Simulation summary

compound, space group, system, functional, remark, result
FrK2Ag3Sb2, R-3m, -, DFT-PBEsol, doubtful, hole effective mass mh* harmonically averaged over directions 0.473 m₀
ZrSe2O6, P-3m1, "(0001) biaxial strain, ε = +3%", rev-vdW-DF2, -, hole effective mass mh* harmonically averaged over directions 2.111 m₀; energy relative to the unstrained structure 14.79 meV atom⁻¹; avg. in-plane stress (+ = tension) 5.070 GPa